{"compound": "VHf2S3Se3", "space_group": "P3m1", "method": "vdW-DF-cx", "net spin moment [μB/atom]": 0.12}
{"compound": "FeNiB2", "space_group": "Pmn21", "method": "PET-OMAD-S (machine-learned potential)", "atomic volume [Å^3/atom]": 7.7}
{"compound": "BaSrCaMgSi2O8", "space_group": "P3m1", "system": "ε_[0001] = +3%, uniaxial", "method": "PBE", "strain averaged over the two transverse directions [%]": -0.562}
{"compound": "1T-TiSSe", "method": "rev-vdW-DF2", "calculated VBM–CBM gap [eV]": 0.00}
{"compound": "BiSbTe3", "space_group": "R3m", "system": "biaxial ε∥ = -0.75%, (0001) plane", "method": "CHGNet 0.3.0+D3(BJ) (machine-learned potential)", "strain-induced change in total energy [meV per atom]": 0.210, "mean in-plane stress σ∥ (positive = tensile) [GPa]": -0.131}
{"compound": "Ba3CdF8", "space_group": "Pm", "system": "ε_[100] = +1.2%, uniaxial", "method": "SevenNet-l3i5 (machine-learned potential)", "strain-induced change in total energy [meV per atom]": 0.442, "uniaxial tensile stress (negative in compression) [GPa]": 0.654}
{"compound": "InS", "space_group": "P63/mmc", "system": "P63/mmc symmetry prior to optimization", "method": "HSE06", "calculated minimum direct energy gap [eV]": 1.625, "experiment": "InS (β, orthorhombic): smallest direct gap 2.58 eV"}
{"compound": "VS2", "system": "sheet", "method": "PBEsol", "lowest ω_opt(Γ) (< 0 if imaginary) [1/cm]": 249.6}
{"compound": "BaSr2Hf3O9", "space_group": "P-3m1", "method": "PBE", "orientationally averaged effective hole mass (harmonic average) [m0]": 1.244}
{"compound": "TaNbO5", "space_group": "Pm", "system": "ε_[100] = -1.5%, uniaxial", "method": "PBE", "atomic volume [Å^3/atom]": 14.0}
{"compound": "InBN2", "space_group": "P3m1", "method": "SevenNet-l3i5 (machine-learned potential)", "single-crystal elastic constant C11 [GPa]": 87.52, "single-crystal elastic constant C12 [GPa]": 326.1, "single-crystal elastic constant C13 [GPa]": 123.8, "single-crystal elastic constant C33 [GPa]": 491.1, "single-crystal elastic constant C44 [GPa]": 50.53}
{"compound": "Tl2BC2", "space_group": "I4/mmm", "method": "PBE", "D(E) averaged from about 0.2 eV below to about 0.2 eV above EF [states/eV per atom]": 0.357}
{"compound": "CdMg2ZnO4", "space_group": "Pm", "method": "PBEsol+D3", "orientationally averaged effective hole mass (harmonic average) [m0]": 1.029}
{"compound": "Sr2PbO4-type Cd2SnO4", "method": "r2SCAN", "calculated minimum direct energy gap [eV]": 1.150}
{"compound": "Ge2Sb2Se2Te3", "space_group": "Cm", "system": "+1.5% biaxial strain in the (100) plane", "method": "PBEsol", "a [Å]": 13.20, "lattice parameter b [Å]": 5.926, "cell length c [Å]": 9.414, "crystallographic density Dx [g/cm^3]": 5.980, "mean nearest-neighbour (NN) spacing [Å]": 2.749, "minimum first-shell distance around Se [Å]": 2.523}
{"compound": "Cu2S", "space_group": "R-3m", "method": "HSE06", "calculated minimum direct energy gap [eV]": 1.957, "experiment": "Cu2S (γ (chalcocite), P21/c): smallest direct gap 1.7 eV (film, 300 K, transmission and reflection)"}
{"compound": "Ag2PdBr4", "space_group": "P4/mmm", "method": "r2SCAN", "formation energy [eV/atom]": -0.45}
{"compound": "PbSnSe3", "system": "sheet, -1.2% uniaxial strain in its plane, at right angles to a shortest lattice vector", "method": "PBE", "D(E) averaged from about 0.2 eV below to about 0.2 eV above EF [states/eV per atom]": 0.323}
{"compound": "ordered AlP0.5As0.5", "space_group": "R3m", "system": "ε_[0001] = -3%, uniaxial", "method": "r2SCAN", "atomic volume [Å^3/atom]": 21.3}
{"compound": "Ba2FeNbO6", "space_group": "Amm2", "system": "-0.5% biaxial strain in the (001) plane", "method": "PBE", "atomic volume [Å^3/atom]": 13.8}
{"compound": "PbCdSSe", "space_group": "P3m1", "system": "ε_[11-20] = +1%, uniaxial", "method": "r2SCAN", "strain averaged over the two transverse directions [%]": -0.336}
{"compound": "In3GaTe2Se2", "space_group": "P3m1", "system": "+1.5% biaxial strain in the (0001) plane", "method": "HSE06", "remark": "doubtful: the step to a band edge, which was taken from another method's bands, may not hold here", "calculated VBM–CBM gap [eV]": 0.52}
{"compound": "LuSe", "space_group": "F-43m", "method": "LDA", "formation energy [eV/atom]": -1.23}
{"compound": "TaWN2", "space_group": "Pmm2", "system": "+2% biaxial strain in the (010) plane", "method": "AM05", "D(E) averaged from about 0.2 eV below to about 0.2 eV above EF [states/eV per atom]": 0.425, "⟨vF⟩ [10⁵ m/s]": 4.860}
{"compound": "alpha-FeSO4", "system": "moments aligned ferromagnetically", "method": "LAK", "net spin moment [μB/atom]": 0.67}
{"compound": "MgSe2O5", "space_group": "C2/c", "method": "LDA", "remark": "doubtful: it includes the strain energy of another functional's geometry", "formation energy [eV/atom]": -1.61}
{"compound": "ScB7N8", "space_group": "Pmm2", "method": "r2SCAN+rVV10", "D(E) averaged from about 0.4 eV below to about 0.4 eV above EF [states/eV per atom]": 0.085}
{"compound": "NbRu3O8", "space_group": "R-3", "method": "MACE-MPA-0 (machine-learned potential)", "single-crystal elastic constant C44 [GPa]": 113.7}
{"compound": "PbLaAl2O6", "space_group": "R32", "method": "PET-OMat-S (machine-learned potential)", "remark": "without LO-TO splitting", "ω_max(Γ) [1/cm]": 699}
{"compound": "Sc3RuC4", "space_group": "Immm", "method": "r2SCAN", "D(E) averaged from about 0.2 eV below to about 0.2 eV above EF [states/eV per atom]": 0.316}
{"compound": "Zn4Sn2SiGeN8", "space_group": "P1", "method": "PBE", "orientationally averaged effective hole mass (harmonic average) [m0]": 0.425}
{"compound": "K3GaSe3", "space_group": "P21/c", "method": "HSE06@PBE", "calculated minimum direct energy gap [eV]": 3.041}